Within optB88-vdW, orthorhombic CoRh (Pmmn) (remark: doubtful: it includes the strain energy of another functional's geometry) is found to have a heat of formation of 0.1 eV atom⁻¹.
orthorhombic Al3Sc3Y2N8 (Pmm2) was studied in r2SCAN meta-GGA, where its volume per atom equals 11 Å³ per atom.
monoclinic Ti2Nb3HfC6(1 0 0) (C2/m) (6.6 Å film) was studied in AM05 (remark: doubtful: it includes the strain energy of another functional's geometry), where its γ_surf equals 1.8 J/m².
Within DFT (PBEsol), rhombohedral SnPb4SeTe4(11-20) (R3m) (4.5 Å film) is found to have an avg. NN distance rNN of 2.936 Å, a slab thickness d between the centres of the outermost atoms of 2.577 Å and a minimum distance between any two atoms of 2.722 Å.